DFT results

rev-vdW-DF2 predicts that N adatom on Ir(111) precovered with 9.7 O atoms per nm² (A = 1.03 nm²) (remark: the layer rearranges into a higher form than its reference, and a lower one may exist; the search may have missed a lower arrangement of the layer) has an adsorbate net charge from Bader charge analysis of -0.63 e, a change in work function due to adsorption of 0.12 eV and a highest-frequency harmonic mode of the adsorbate of 604 1/cm.
HSE06 ΔSCF on r2SCAN geometries gives the hydrogen–phosphorus complex (H_i–P_Ge) in zinc-blende Si0.5Ge0.5 in F-43m (an ordered alloy, charge 0, atom: Si with 1 H at 1.53 Å, 3 Ge at 2.37 Å and 1 P at 3.05 Å, 1.5 Å from the defect) (remark: such values missed their lab check; one k-point can split like atoms by about 0.3 eV; the frozen core may make Si's shifts 10 to 20% too large; it gave Si-H's shift the wrong sign) a Si 2p core-level shift (CLS) referenced to the ideal bulk crystal of -0.20 eV.